Computed values

Cu2Al3 in P-3m1, off-center substitutional Cl at the Cu site | r²SCAN | ΔV_rel, 180-site supercell: 17.5 Å³ | d_min(defect–Al): 2.17 Å | Δr(Cl), displacement of the defect atom from the site centre: 1.07 Å
Au in Fm-3m, vacancy (VAu) | r²SCAN | ΔV_rel, 216-site supercell: -7.5 Å³ | vacancy-to-nearest-Au distance: 2.85 Å
monoclinic HfO2 in P21/c, fluorine–hydrogen complex (F_O–H_i), most stable geometry for each charge state | r²SCAN (remark: not checked against measurements) | V_rel (q = 0): 1.5 Å³ | biaxial strain coefficient of the formation energy, (001) plane, tensile strain positive, charge state q = 0: -44 meV/% | dE_f/dε (uniaxial stress ∥ [100], tensile ε > 0, q = 0): -28 meV/%
beta-Ga2O3 in C2/m, cobalt-on-gallium substitution (CoGa), most stable geometry for each charge state | DD-r2SCAN (remark: not checked against measurements) | relaxation volume in charge state -1 with the Fermi level at the valence band maximum: 4.0 Å³ | V_rel (q = -1, E_F = CBM): -3.2 Å³
HfSi2 in Cmcm, vacant hafnium site (VHf) | r²SCAN | ΔV_rel, 108-site supercell: -7.1 Å³
zinc-blende GaAs, oxygen-on-arsenic substitution (OAs), most stable geometry for each charge state | DD-r2SCAN | relaxation volume in charge state +1 with the Fermi level at the valence band maximum: -13.4 Å³ | V_rel (q = +1, E_F = CBM): 4.8 Å³ | biaxial strain coefficient of the formation energy ((001) plane, tensile strain positive) in charge state +1, Fermi energy at the valence-band maximum: 72 meV/% | minimum ∂E_form/∂ε over orientations, uniaxial tension along [110] with lateral relaxation, charge state +1, Fermi level at E_v: -2 meV/% | max. dE_f/dε over orientations (uniaxial stress ∥ [110], tensile ε > 0, q = +1, E_F = E_VBM): 72 meV/%
CuAl2 in I4/mcm, aluminum self-interstitial (Al_i), after kicking one copper atom out of its site | r²SCAN | ΔV_rel, 192-site supercell: 24.9 Å³ | d_min(defect–Cu): 2.37 Å
HfSi in Pnma, Hf on Si's site | r²SCAN | ΔV_rel, 96-site supercell: 13.7 Å³ | Q_Bader(Hf), antisite: 0.17 e
BN in F-43m, fluorine at an interstitial site (F_i), most stable configuration on the diffusion path | r²SCAN (remark: depends on the cell's size; not checked against measurements) | relaxation volume in charge state -1 with the Fermi level at the valence band maximum: 11.9 Å³ | V_rel (q = -1, E_F = CBM): 11.4 Å³
Al8Mo3 in C2/m, antisite molybdenum on the aluminum sublattice (MoAl), Wyckoff 4i Al site, nearest atom Al at 2.68 Å, cell angle β = 101° | r²SCAN | ΔV_rel, 220-site supercell: 3.6 Å³ | d_min(defect–Mo): 2.58 Å | Δr(Mo), displacement of the defect atom from the site centre: 0.34 Å
Cu in Fm-3m, substitutional iridium dopant (IrCu) | r²SCAN | ΔV_rel, 216-site supercell: 3.9 Å³ | d_min(defect–Cu): 2.56 Å | Bader charge of the Ir defect atom: -0.68 e
zinc-blende Si0.5Ge0.5, oxygen at an interstitial site (O_i), ordered phase of the alloy, minimum-energy defect configuration at each q | r²SCAN (remark: not checked against measurements) | V_rel (q = 0): 12.9 Å³ | biaxial strain coefficient of the defect formation energy ((001) plane, tensile positive), lowest value over all orientations, charge state 0: -93 meV/% | (dE_f/dε_∥)_max over orientations, (001) biaxial strain, tension positive, q = 0: -86 meV/% | strain sensitivity of the defect formation energy under [110] uniaxial tensile stress, signed minimum over orientations (q = 0): -94 meV/% | maximum ∂E_form/∂ε over orientations, uniaxial tension along [110] with lateral relaxation, charge state 0: 4 meV/%
fluorite-type CoSi2, niobium–vacancy complex (NbCo–VCo), most stable configuration on the diffusion path | PBEsol (remark: a rival form or path lies close; not checked against measurements) | relaxation volume: 8.7 Å³
4H-SiC, selenium–vacancy complex (SeSi–VSi), most stable configuration on the diffusion path | r²SCAN (remark: a rival form or path lies close; not checked against measurements) | relaxation volume in charge state +1 with the Fermi level at the valence band maximum: -5.0 Å³ | V_rel (q = +1, E_F = CBM): -4.7 Å³
wurtzite AlN, germanium-on-nitrogen substitution (GeN), most stable geometry for each charge state | DD-r2SCAN (remark: not checked against measurements) | relaxation volume in charge state +1 with the Fermi level at the valence band maximum: 16.9 Å³ | V_rel (q = +1, E_F = CBM): 23.9 Å³ | biaxial strain coefficient of the formation energy ((001) plane, tensile strain positive) in charge state +1, Fermi energy at the valence-band maximum: -307 meV/% | minimum ∂E_form/∂ε over orientations, uniaxial tension along [100] with lateral relaxation, charge state +1, Fermi level at E_v: -135 meV/% | max. dE_f/dε over orientations (uniaxial stress ∥ [100], tensile ε > 0, q = +1, E_F = E_VBM): -59 meV/%
Nb in Im-3m, vacancy (VNb) | r²SCAN (remark: the same calculation in PBEsol missed its lab check) | relaxation volume: -8.2 Å³ | strain derivative of the formation energy under tensile biaxial strain in the (110) plane: 41 meV/% | strain coefficient of the formation energy for uniaxial stress along [100], tension positive: 27 meV/%
C54 TiSi2 in Fddd, Hf on Ti's site | RPBE (remark: not checked against measurements) | relaxation volume: 6.6 Å³ | strain derivative of the formation energy under tensile biaxial strain in the (001) plane: -89 meV/% | strain coefficient of the formation energy for uniaxial stress along [100], tension positive: -44 meV/%
Al in Fm-3m, As on Al's site at the intrinsic stacking fault on (111) | r2SCAN (VASP) | V_rel (far from the fault): 3.1 Å³
rutile GeO2, fluorine at an interstitial site (F_i), most stable configuration on the diffusion path | HSE06 (remark: a rival form or path lies close; not checked against measurements) | relaxation volume in charge state +1 with the Fermi level at the valence band maximum: 11.9 Å³ | V_rel (q = +1, E_F = CBM): 20.4 Å³
MoSi2 in I4/mmm, interstitial P | r²SCAN | ΔV_rel, 225-site supercell: 17.7 Å³ | d_min(defect–Si): 2.18 Å | Bader charge of the P defect atom: -2.32 e
LuSi in Cmcm, antisite lutetium on the silicon sublattice (LuSi) | r²SCAN | ΔV_rel, 96-site supercell: 17.9 Å³ | Q_Bader(Lu), antisite: 0.07 e
wurtzite GaN in P63mc, platinum-on-gallium substitution (PtGa), most stable geometry for each charge state | r²SCAN (remark: not checked against measurements) | relaxation volume in charge state -1 with the Fermi level at the valence band maximum: 6.5 Å³ | V_rel (q = -1, E_F = CBM): 0.7 Å³ | biaxial strain coefficient of the formation energy ((001) plane, tensile strain positive) in charge state -1, Fermi energy at the valence-band maximum: -11 meV/% | linear coefficient of E_f(ε) for uniaxial stress in the [100] direction, ε > 0 in tension, charge state -1, ε_F at the VBM: -4 meV/%
CsCl-type RuAl, cobalt-on-ruthenium substitution (CoRu) | PBEsol (remark: not checked against measurements) | relaxation volume: -3.2 Å³ | m_loc (solute): 0.0 μ_B | defect-induced change in total magnetic moment: 0.0 μ_B | strain derivative of the formation energy under tensile biaxial strain in the (001) plane: 46 meV/% | strain coefficient of the formation energy for uniaxial stress along [100], tension positive: 16 meV/%
Rh in Fm-3m, Y on Rh's site | r²SCAN (remark: the same calculation in PBEsol missed its lab check) | relaxation volume: 9.5 Å³ | strain derivative of the formation energy under tensile biaxial strain in the (111) plane: -245 meV/% | strain coefficient of the formation energy for uniaxial stress along [100], tension positive: -65 meV/%
B2 NiAl, tungsten-on-nickel substitution (WNi) | PBEsol (remark: not checked against measurements) | relaxation volume: 8.7 Å³ | strain derivative of the formation energy under tensile biaxial strain in the (001) plane: -65 meV/% | strain coefficient of the formation energy for uniaxial stress along [100], tension positive: -20 meV/%
Ru in P63/mmc, boron at an interstitial site (B_i), energetically preferred site, B with 6 neighboring Ru | r²SCAN (remark: rough, from a coarse k-mesh) | relaxation volume: 8.7 Å³
alpha-Ta, substitutional molybdenum dopant (MoTa) | r²SCAN (remark: the same calculation in PBEsol missed its lab check) | relaxation volume: -2.7 Å³ | strain derivative of the formation energy under tensile biaxial strain in the (110) plane: 33 meV/% | strain coefficient of the formation energy for uniaxial stress along [100], tension positive: 9 meV/%
rock-salt TiN in Fm-3m, Fe on Ti's site | PBEsol (remark: not checked against measurements) | relaxation volume: -0.6 Å³ | m_loc (solute): 2.8 μ_B | defect-induced change in total magnetic moment: 3.2 μ_B | strain derivative of the formation energy under tensile biaxial strain in the (001) plane: 17 meV/% | strain coefficient of the formation energy for uniaxial stress along [100], tension positive: 7 meV/%
InGaZnO4 in P2/m, tin–vacancy complex (SnIn–VZn), cation-ordered supercell, global-minimum configuration found per charge state | HSE06 (remark: not checked against measurements) | relaxation volume in charge state -1 with the Fermi level at the valence band maximum: -2.8 Å³ | V_rel (q = -1, E_F = CBM): -6.5 Å³ | biaxial strain coefficient of the formation energy ((001) plane, tensile strain positive) in charge state -1, Fermi energy at the valence-band maximum: -36 meV/% | linear coefficient of E_f(ε) for uniaxial stress in the [100] direction, ε > 0 in tension, charge state -1, ε_F at the VBM: -10 meV/%
Pt in Fm-3m, In on Pt's site | RPBE (remark: the same calculation in PBEsol missed its lab check) | relaxation volume: 4.0 Å³ | strain derivative of the formation energy under tensile biaxial strain in the (111) plane: -43 meV/% | strain coefficient of the formation energy for uniaxial stress along [100], tension positive: -10 meV/%
bixbyite Sc2O3, lithium at an interstitial site (Li_i), most stable configuration on the diffusion path | r²SCAN (remark: a rival form or path lies close; not checked against measurements) | relaxation volume in charge state +1 with the Fermi level at the valence band maximum: 4.7 Å³ | V_rel (q = +1, E_F = CBM): 6.0 Å³
Al3Ta in I4/mmm, interstitial Ta, Ta-Al dumbbell on Al's site, oriented about ⟨001⟩, D022 structure | r²SCAN | ΔV_rel, 108-site supercell: 31.1 Å³